Calculated properties

hexagonal BN, B monovacancy (V_B), at the measured lattice, charge -1, spin 1, about D3h symmetry, nucleus: B with 3 N at 1.44 to 1.45 Å, 3.3 Å from the atom with the most spin, mean of 6 alike by HSE06 (remark: in a test radical the isotropic part was over 25% off the all-electron value) → isotropic ¹¹B hyperfine coupling a 0.02 MHz, axial ¹¹B hyperfine coupling b (A∥ = a + 2b) 0.36 MHz